| Compound | Symmetry | Case | experiment | Method | Remark | Result |
|---|---|---|---|---|---|---|
| Mn5HgS2Te4 | P3m1 | - | - | r²SCAN | not the ground state | highest spin moment of any atom 4.609 μ_B |
| IrBaSiO₆ | P312 | under uniaxial strain of -1% in the [11-20] direction | - | HSE03 | - | highest spin moment of any atom 1.350 μ_B; strain energy per atom 0.740 meV/atom; σ_uniaxial (tensile > 0) -1.709 GPa |
| VMgCaI₆ | P312 | +2% (0001) biaxial strain, out-of-plane dimension fixed | - | HSE06+D3 | - | highest spin moment of any atom 2.683 μ_B; strain energy per atom 4.807 meV/atom; mean in-plane stress (negative in compression) 0.959 GPa |
| CoSi₂N₂S₂ | C2/m | under an applied pressure of 2 GPa | - | rVV10 | - | highest spin moment of any atom 0.956 μ_B |
| NiIrSrBaO₆ | F-43m | - | - | HSE06 | - | highest spin moment of any atom 1.793 μ_B |
| MnAg₂GeS₄ | I-4 | - | - | LDA | - | highest spin moment of any atom 3.981 μ_B |
| AgFeBa₂ | R3m | using the Ba₂FeLi cell parameters | - | HSE06 | - | highest spin moment of any atom 3.389 μ_B |
| ZnMnIn₂F₆ | Fm-3m | - | - | PBEsol+U | - | highest spin moment of any atom 4.655 μ_B |
| MoCs₂F₅ | P4/mmm | +1.5% (001) biaxial strain, out-of-plane dimension fixed | - | PBEsol | not the ground state | highest spin moment of any atom 1.871 μ_B; strain energy per atom 1.177 meV/atom; mean in-plane stress (negative in compression) 0.537 GPa |
| RuNO₂F₆ | Cmmm | - | - | r2SCAN+D3(BJ) | - | highest spin moment of any atom 1.825 μ_B |
| Mn3PtP | P-4m2 | - | - | PBEsol | doubtful | highest spin moment of any atom 2.954 μ_B |
| Er2O2S | P-3m1 | - | - | r²SCAN | - | highest spin moment of any atom 2.954 μ_B |
| V2S5 | C2/c | - | - | HSE06 | - | highest spin moment of any atom 2.103 μ_B |
| GaMnP₂O₈ | C2 | using the AlGaP₂O₈ cell parameters | - | r2SCAN+rVV10 | - | highest spin moment of any atom 3.370 μ_B |
| CoLu₂MgO₆ | R-3 | - | - | MS-B86bl | - | highest spin moment of any atom 0.838 μ_B |
| Pt₂PdMnO₆ | Cmmm | - | - | mBEEF | not the ground state | highest spin moment of any atom 4.542 μ_B |
| spinel nickel germanate | - | +2% (001) biaxial strain | unstrained Ni2GeO4 (spinel, Fd-3m): ordered moment = 2.2 μB (for Ni, neutron diffraction) | PBEsol0 | - | highest spin moment of any atom 1.727 μ_B; strain energy per atom 7.935 meV/atom; mean in-plane stress (negative in compression) 6.400 GPa |
| CrLi₂OBr₅ | Cm | - | - | revPBE0 | doubtful: it relaxed to a cell whose proportions differ from the given one's by over 8% | highest spin moment of any atom 1.019 μ_B |
| Mn₂La₂O₃S₂ | I4/mmm | - | - | r²SCAN | - | highest spin moment of any atom 4.098 μ_B |
| CuAcTeO₆ | P312 | - | - | r²SCAN | - | highest spin moment of any atom 1.030 μ_B |
| NaCrTiS4 | Cm | - | - | LAK | - | highest spin moment of any atom 2.952 μ_B |
| MoYLa₂O₆ | P1 | - | - | HISS | not the ground state | highest spin moment of any atom 2.058 μ_B; Y₃MoO₆–La₃MoO₆ mixing energy (R-3 endmembers as reference) 12.26 meV/atom |
| Ba2RuAlO6 | Fm-3m | +4.5% shear strain between [110] and [001] | - | v2-sregTM | not the ground state | highest spin moment of any atom 1.825 μ_B |
| CdI2-type VI2 | P-3m1 | -3% uniaxial strain along [1-100] | - | rVV10 | - | highest spin moment of any atom 2.760 μ_B; strain energy per atom 4.724 meV/atom; σ_uniaxial (tensile > 0) -1.550 GPa |
| AlCoMn₂ | F-43m | - | - | rev-vdW-DF2 | - | highest spin moment of any atom 2.835 μ_B |
| gadolinium oxide | R-3c | - | - | PBEsol+U | - | highest spin moment of any atom 6.849 μ_B |
| WTiS₂Te₂ | P-6m2 | under uniaxial strain of +2% in the [11-20] direction | - | r²SCAN | - | highest spin moment of any atom 0.102 μ_B |
| NiCuGe₃O₈ | Cm | -2.25% (100) biaxial strain, out-of-plane dimension fixed | - | BEEF-vdW | - | highest spin moment of any atom 1.539 μ_B |
| TiCrSi₃C₅ | P3m1 | +1% (0001) biaxial strain | - | PBEsol | - | highest spin moment of any atom 1.709 μ_B; strain energy per atom 2.931 meV/atom; mean in-plane stress (negative in compression) 4.236 GPa |
| VMg₃O₄ | P2/c | -2.4% (100) biaxial strain | - | r2SCAN+rVV10 | - | highest spin moment of any atom 2.224 μ_B; strain energy per atom 13.37 meV/atom; mean in-plane stress (negative in compression) -9.869 GPa |
| SnMnF₆ | P-1 | using the CuSnF₆ cell parameters | - | PBEsol | - | highest spin moment of any atom 4.277 μ_B |
| CoSiO3 | Pmma | - | - | LDA | - | highest spin moment of any atom 2.425 μ_B |